First-principles data

| crystal | symmetry | system | functional | remark | substitution energy [eV] |
|---|---|---|---|---|---|
| GeSn3O8 | Immm | N substituting for O (site 3 of 3), 1 in 16 | DFT (r2SCAN) | - | 4.39 |
| ordered ThAs₀.₂₅P₀.₇₅ | Im3̄m, no. 229 | Ge replacing As, substituted fraction x = 1/4 | DFT (r2SCAN) | - | 1.54 |
| ordered TiGa₀.₂₅Al₀.₇₅ | Pmmm, no. 47 | Zr replacing Ti, substituted fraction x = 1/16 | AM05 | doubtful: it includes the strain energy of another functional's geometry | 0.05 |
| AgCuAl₂ | P4mm, no. 99 | Au replacing Ag, substituted fraction x = 1/8 | PET-OMat-S (machine-learned potential) | - | -0.45 |